Compound  Symmetry  Method  Result
trigonal GdCu₃(OH)₆Cl₃  P3̄m1, #164  r²SCAN+U  average Bader volume per Gd atom 14.5 Å³; average Bader volume per Cu atom 10.2 Å³; average Bader volume per O atom 12.9 Å³; average Bader volume per H atom 2.2 Å³; average Bader volume per Cl atom 29.9 Å³
orthorhombic Ge₂(BF₄)F₃  Pnma, #62  r²SCAN+rVV10  Ge 4s orbital occupancy per atom 1.7; barycentre of the filled part of the Ge 4s band referenced to the valence band edge Ev -3.45 eV; Ge 4p orbital occupancy per atom 0.9; barycentre of the filled part of the Ge 4p band referenced to the valence band edge Ev -3.40 eV; B 2p orbital occupancy per atom 0.8; barycentre of the filled part of the B 2p band referenced to the valence band edge Ev -5.84 eV